Computed values

| formula | case | method | remark | result |
|---|---|---|---|---|
| gaseous GaHCl2 | name: dichlorohydridogallium | binary-encounter-Bethe (BEB) theory on G0W0 levels//ωB97X-D3(BJ) | this method missed its lab check | maximum total electron-impact ionization cross section 9.80 Å² |
| gaseous InCp3 | name: tris(cyclopentadienyl)indium | binary-encounter-Bethe (BEB) theory on G0W0 levels//ωB97X-D3(BJ) | this method missed its lab check | maximum total electron-impact ionization cross section 41.8 Å² |
| gaseous Ru(CO)2(CNMe) | name: dicarbonyl(methyl isocyanide)ruthenium | binary-encounter-Bethe (BEB) theory on G0W0 levels//ωB97X-D3(BJ) | not checked against measurements | maximum total electron-impact ionization cross section 21.1 Å²; electron energy at the peak of the ionisation cross section 78 eV |
| gaseous ZnMe2(NHMe2) | name: (dimethylamine)dimethylzinc | binary-encounter-Bethe (BEB) theory on Hartree-Fock orbitals with an ωB97M-V threshold | this method missed its lab check | maximum total electron-impact ionization cross section 17.0 Å² |
| gaseous AlEt2 | name: diethylaluminium | binary-encounter-Bethe (BEB) theory on Hartree-Fock orbitals with an ωB97M-V threshold | this method missed its lab check | maximum total electron-impact ionization cross section 15.1 Å² |
| gaseous SbCl2(NMe2) | name: dichloro(dimethylamido)antimony | binary-encounter-Bethe (BEB) theory on G0W0 levels//ωB97X-D3(BJ) | this method missed its lab check | maximum total electron-impact ionization cross section 19.7 Å² |
| gaseous NMe2 | name: dimethylaminyl radical | binary-encounter-Bethe (BEB) theory on G0W0 levels//ωB97X-D3(BJ) | this method missed its lab check | maximum total electron-impact ionization cross section 8.24 Å² |
| gaseous MoO2Cl(NEt2) | name: chloro(diethylamido)dioxomolybdenum | binary-encounter-Bethe (BEB) theory on G0W0 levels//ωB97X-D3(BJ) | not checked against measurements | maximum total electron-impact ionization cross section 24.2 Å²; electron energy at the peak of the ionisation cross section 80 eV |
| gaseous SnMe3(NEt2) | name: (diethylamido)trimethyltin | binary-encounter-Bethe (BEB) theory on Hartree-Fock orbitals with an ωB97M-V threshold | this method missed its lab check | maximum total electron-impact ionization cross section 25.8 Å² |
| gaseous c-C4F6 | name: hexafluorocyclobutene | binary-encounter-Bethe (BEB) theory on G0W0 levels//ωB97X-D3(BJ) | this method missed its lab check | maximum total electron-impact ionization cross section 12.8 Å² |
| gaseous TaEtCl3 | name: trichloro(ethyl)tantalum | binary-encounter-Bethe (BEB) theory on G0W0 levels//ωB97X-D3(BJ) | not checked against measurements | maximum total electron-impact ionization cross section 21.3 Å²; electron energy at the peak of the ionisation cross section 68 eV |
| gaseous MoO(acac) | name: (acetylacetonato)oxomolybdenum | binary-encounter-Bethe (BEB) theory on G0W0 levels//ωB97X-D3(BJ) | not checked against measurements; a ground state's spin is unsure | maximum total electron-impact ionization cross section 23.5 Å²; electron energy at the peak of the ionisation cross section 78 eV |
| gaseous PCl2(OSiMe3) | name: dichloro(trimethylsiloxy)phosphine | binary-encounter-Bethe (BEB) theory on G0W0 levels//ωB97X-D3(BJ) | this method missed its lab check | maximum total electron-impact ionization cross section 24.2 Å² |
| gaseous GaI2 | name: gallium diiodide | binary-encounter-Bethe (BEB) theory on Hartree-Fock orbitals with an ωB97M-V threshold | this method missed its lab check | maximum total electron-impact ionization cross section 13.5 Å² |
| gaseous ZnCl2 | name: zinc dichloride | binary-encounter-Bethe (BEB) theory on Hartree-Fock orbitals with an ωB97M-V threshold | this method missed its lab check | maximum total electron-impact ionization cross section 8.82 Å² |
| gaseous SiCl3(OH) | name: trichloro(hydroxy)silane | binary-encounter-Bethe (BEB) theory on Hartree-Fock orbitals with an ωB97M-V threshold | this method missed its lab check | maximum total electron-impact ionization cross section 12.6 Å² |
| gaseous TeHF | name: fluorohydridotellurium | binary-encounter-Bethe (BEB) theory on Hartree-Fock orbitals with an ωB97M-V threshold | this method missed its lab check | maximum total electron-impact ionization cross section 5.91 Å² |
| gaseous Mo(tBu)Cl5 | name: (tert-butyl)pentachloromolybdenum | binary-encounter-Bethe (BEB) theory on G0W0 levels//ωB97X-D3(BJ) | not checked against measurements | maximum total electron-impact ionization cross section 34.9 Å²; electron energy at the peak of the ionisation cross section 69 eV |
| gaseous Sb(OH)3 | name: trihydroxoantimony | binary-encounter-Bethe (BEB) theory on Hartree-Fock orbitals with an ωB97M-V threshold | this method missed its lab check | maximum total electron-impact ionization cross section 8.74 Å² |
| gaseous Fe(CO)4(PMe3) | name: tetracarbonyl(trimethylphosphine)iron | binary-encounter-Bethe (BEB) theory on Hartree-Fock orbitals with an ωB97M-V threshold | not checked against measurements; its ionization threshold is unsure | maximum total electron-impact ionization cross section 24.4 Å²; electron energy at the peak of the ionisation cross section 91 eV |
| gaseous W(C2Me2)(CO)4 | name: (2-butyne)tetracarbonyltungsten | binary-encounter-Bethe (BEB) theory on G0W0 levels//ωB97X-D3(BJ) | not checked against measurements | maximum total electron-impact ionization cross section 28.6 Å²; electron energy at the peak of the ionisation cross section 78 eV |
| gaseous AlMeF2 | name: difluoro(methyl)aluminium | binary-encounter-Bethe (BEB) theory on G0W0 levels//ωB97X-D3(BJ) | this method missed its lab check | maximum total electron-impact ionization cross section 7.61 Å² |
| gaseous Ti(CH2tBu)Cl3 | name: trichloro(neopentyl)titanium | binary-encounter-Bethe (BEB) theory on Hartree-Fock orbitals with an ωB97M-V threshold | not checked against measurements | maximum total electron-impact ionization cross section 24.4 Å²; electron energy at the peak of the ionisation cross section 76 eV |
| gaseous GeH(NMe2) | name: (dimethylamido)hydridogermanium | binary-encounter-Bethe (BEB) theory on G0W0 levels//ωB97X-D3(BJ) | this method missed its lab check | maximum total electron-impact ionization cross section 12.9 Å² |